Computed values

At the r2SCAN+rVV10 level, GeSi₂C₂Sn (I-4m2, no. 119) shows a DOS near EF (about ±0.4 eV) of 0.107 states/eV per atom.